Simulation summary

[HSE06-D3(BJ)//r²SCAN+rVV10] amorphous SiO2 with 4.1 × 10¹⁴ Si-CH3 groups/cm², etch step (*O)2Si(CH3)2 + HF(g) + H2O(g) → (*O)2SiF(CH3) + CH4(g) + H2O(g) (HF replacing CH3, with H2O as the proton's relay), Si site, starting coordination 2 O (1.64, 1.65 Å) + 2 C (1.84, 1.85 Å), rupture of the 1.85 Å bond, lateral cell area 1.45 nm² (remark: one patch of a glass that a learned potential made; one site of one small amorphous model): computed initial thin-slab band gap including surface states = 6.96 eV, vacuum-aligned HOMO level of the starting slab = -7.94 eV, lowest unoccupied level of the slab relative to the vacuum level before reaction = -0.98 eV, computed gap between the highest occupied and lowest unoccupied levels of the thin slab at the TS, including surface states = 6.94 eV
[HSE06-D3(BJ)//r²SCAN+rVV10] amorphous Si3N4 with 4.3 F and 4.3 NH per nm², etch step (*N)3SiF + CHF3(g) → (*N)2SiF2 + *N(CHF2) (CHF3 breaking the Si-N back bond), at the Si that starts bonded to F at 1.58, N at 1.73, N at 1.77 and N at 1.80 Å, whose 1.73 Å bond breaks, 1.16 nm² cell (remark: one patch of a glass that a learned potential made; one site of one small amorphous model; the surface is metastable, as it has a lower form): computed initial thin-slab band gap including surface states = 4.97 eV, vacuum-aligned HOMO level of the starting slab = -6.93 eV, lowest unoccupied level of the slab relative to the vacuum level before reaction = -1.96 eV, computed gap between the highest occupied and lowest unoccupied levels of the thin slab at the TS, including surface states = 1.61 eV
[r²SCAN+rVV10] otherwise passivated Si(110):H surface, reaction AsH2* + H* → AsH* + H2(g) (elimination from an adsorbed fragment; the group's H leaves with the other site's H) at two bonded surface atoms (Si-AsH2 and Si-H), lateral cell size 1.25 nm² (remark: its k-points omit Γ, so the gap may be too wide; the path's product lies well above the lowest): computed thin-slab E_g including surface states after reaction and desorption of any gaseous byproduct = 1.00 eV
[HSE06-D3(BJ)//r²SCAN+rVV10] Ge(100)(2×1) with two Br atoms per dimer (one on each Ge), etch step (*Ge)2GeBr2 → the surface without it + GeBr2(g) (GeBr2 leaving; once the site has reacted with 1 Br2), 1.28 nm² slab model (remark: includes the strain of a crowded layer; its k-points omit Γ, so the gap may be too wide): computed initial thin-slab band gap including surface states = 1.42 eV, vacuum-aligned HOMO level of the starting slab = -6.19 eV, lowest unoccupied level of the slab relative to the vacuum level before reaction = -4.78 eV, computed E_g (thin slab with surface states, after the step, any gaseous product desorbed) = 0.70 eV, vacuum-aligned highest occupied level of the product slab, free of gaseous products = -6.39 eV, slab LUMO energy vs. vacuum after reaction, with any gas-phase product removed = -5.69 eV
[HSE06-D3(BJ)//r²SCAN+rVV10] clean AlN(10-10) surface, etch step SF4(g) → 2 F (each on 1 Al) + SF2 (on 1 N) (SF4 breaking its S-F bond), 0.93 nm² slab model: computed initial thin-slab band gap including surface states = 3.89 eV, vacuum-aligned HOMO level of the starting slab = -6.34 eV, lowest unoccupied level of the slab relative to the vacuum level before reaction = -2.45 eV, computed electronic gap of the thin slab model with surface-bound products, counting surface states = 3.98 eV
[HSE06-D3(BJ)//r²SCAN+rVV10] clean Si(001)-2×1, strained by −1.5% in its plane, neutral C atom on Si's site, lateral cell size 2.29 nm² (remark: its k-points omit Γ, so the gap may be too wide): computed gap of the thin slab with its surface states (with C in the top atomic layer) = 0.99 eV, highest occupied level of the slab (with C in the top atomic layer, relative to vacuum) = -5.42 eV, lowest unoccupied level of the slab (with C in the top atomic layer, relative to vacuum) = -4.43 eV, computed gap of the thin slab with its surface states (with C in the second atomic layer) = 0.95 eV, highest occupied level of the slab (with C in the second atomic layer, relative to vacuum) = -5.47 eV, lowest unoccupied level of the slab (with C in the second atomic layer, relative to vacuum) = -4.52 eV